{"formula": "P63mc phase of GaN incorporating 1.2×10²¹ Zr atoms per cm³ in place of 2.78% of its Ga atoms", "case": "neutral dopants arranged periodically, fixed undoped r2SCAN cell, without spin-orbit interaction", "xc": "TASK on r²SCAN geometries", "remark": "not checked against measurements", "average position of the lowest Zr d state in the conduction band above E_VBM [eV]": 4.62, "lowest Zr d level in the CB, bottom relative to E_VBM [eV]": 4.51, "upper edge of the lowest Zr d resonance inside the conduction band, referenced to the VBM [eV]": 4.72, "lowest CB Zr d level occupation [%]": 0.0, "share on Zr of the lowest Zr d level in the conduction band [%]": 70}
{"formula": "α-Ga2O3 (R-3c) with Zr on 6.25% of the Ga sites (2.6×10²¹ cm⁻³)", "case": "periodic array of neutral dopants, at the undoped r2SCAN lattice, no spin-orbit coupling", "xc": "LAK on r²SCAN geometries", "remark": "not checked against measurements; dopant states pin the Fermi level, so the carrier count is an estimate", "average position of the lowest Zr d state in the conduction band above E_VBM [eV]": 5.79, "lowest Zr d level in the CB, bottom relative to E_VBM [eV]": 5.69, "upper edge of the lowest Zr d resonance inside the conduction band, referenced to the VBM [eV]": 5.83, "lowest CB Zr d level occupation [%]": 4, "share on Zr of the lowest Zr d level in the conduction band [%]": 65}